DFT results

Crystal & Symmetry & Case & Functional & Result \\
\hline
BN & F-43m & Zn substituting for B, 12.5% Zn & GGA-PBE & lattice parameter along the a axis 3.754 Å; mean distance between the dopant and its 4 nearest neighbours 1.806 Å; volume change per atom 11.16 % \\
Ge2STe & P21/m & - & rVV10 & volume 26.0 Å³/atom \\
WIr & - & (100) film, about 11 Å thick & DFT-LDA & near-Fermi-level density of states (DOS, window half-width ≈ 0.2 eV) 0.720 states/eV per atom \\
HfZr2CN2 & P3m1, #156 & - & SCAN & near-Fermi-level density of states (DOS, window half-width ≈ 0.4 eV) 0.287 states/eV per atom \\